Comparing methods with experiment: density

K2Mo3O10 (C2/c): calculated: hybrid DFT (HSE06) 3.41 g/cm³; r2SCANh 3.59 g/cm³; DFT (r2SCAN) 3.58 g/cm³ | experiment: 3.6 g/cm³ (single crystal, experimental density, direct density measurement); 3.64 g/cm³ (single crystal, X-ray density, X-ray diffraction)
Sr8Cu3In4N5 (Immm): calculated: DFT (PBE) 5.16 g/cm³; DFT (r2SCAN) 5.26 g/cm³; r2SCAN+rVV10 5.35 g/cm³ | experiment: 5.26 g/cm³ (orthorhombic, single crystal, calculated from X-ray cell)
CsGdCdSe3 (Cmcm): calculated: DFT (PBEsol) 5.717 g/cm³; DFT (r2SCAN) 5.44 g/cm³; r2SCAN+rVV10 5.63 g/cm³ | experiment: 5.621 g/cm³ (orthorhombic, 153 K, calculated from X-ray cell)
Nb2Be17 (R-3m): calculated: DFT (PBEsol) 3.39 g/cm³; DFT (r2SCAN) 3.35 g/cm³; r2SCAN-L 3.37 g/cm³ | experiment: 3.28 g/cm³ (hexagonal, theoretical density); 3.23 g/cm³ (hR19); 3.276 g/cm³ (X-ray density); 3.2 g/cm³